Computed values

PET-OMAD-S (machine-learned potential) predicts that Pb4SSeTe2 (Pmm2) has a formation energy of -0.43 eV/atom.

BLYP gives hexagonal ordered W0.5Mo0.5N (P-6m2) (+1% biaxial strain in the (0001) plane) a density of states within about 0.2 eV of the Fermi level of 0.616 states/eV per atom, a mean Fermi velocity of 5.542 10⁵ m/s, an energy relative to the unstrained cell of 3.317 meV/atom and a mean in-plane stress, positive in tension of 5.487 GPa.

PET-OMAD-S (machine-learned potential) gives ScGa2AlN4 (P3m1) an elastic constant C44 of 53.95 GPa.

GGA-PBEsol predicts that TaNbC2 (P4/mmm) has a bulk modulus of 338 GPa.

PBE+D3(BJ) gives hexagonal SbNbTe4 (P-6m2) (-1.2% uniaxial strain along [1-100]) a volume of 27.5 Å³/atom.

GGA-PBE predicts that orthorhombic Cu2SiO3 (Cmc21) has a shear modulus (Hill average) of 17.03 GPa and a Young's modulus (Hill average) of 46.31 GPa.

GGA-PBE predicts that cubic FeHo2Se4 (Fd-3m) has a lattice constant a of 11.45 Å.

LDA gives a sheet of GaAuSSe a density of states within about 0.2 eV of the Fermi level of 0.566 states/eV per atom.

LDA predicts that orthorhombic ScB7N8 (Imm2) (remark: doubtful: it includes the strain energy of another functional's geometry) has a formation energy of -1.19 eV/atom.

LDA (VWN) gives rock-salt TiN (Fm-3m) a density of states within about 0.2 eV of the Fermi level of 0.406 states/eV per atom and a mean Fermi velocity of 7.269 10⁵ m/s.

GGA-PBE gives CoCu (P-6m2) a formation energy of 0.16 eV/atom.

LDA gives rhombohedral ordered Al1.5Ga0.5O3 (R3) a formation energy of -3.31 eV/atom.

LDA predicts that BiP (R3m) has a volume of 24.5 Å³/atom.

PET-OMat-S (machine-learned potential) gives HfTaAl3C4 (P-6m2) a volume of 11.6 Å³/atom.

GGA-PBEsol gives tetragonal WV2HfN2 (P4mm) a density of states within about 0.2 eV of the Fermi level of 0.538 states/eV per atom, a Drude plasma energy (mean over directions) of 5.696 eV, a Drude plasma energy (in the basal plane) of 6.329 eV, a Drude plasma energy (along c) of 4.149 eV, a resistivity times mean free path, ρλ (mean over directions) of 8.218 10⁻¹⁶ Ω m² and a resistivity times mean free path, ρλ (in the basal plane) of 6.877 10⁻¹⁶ Ω m².

mBJ predicts that tetragonal In4YN5 (I4/m) has a mean electron effective mass of 0.17 m_e.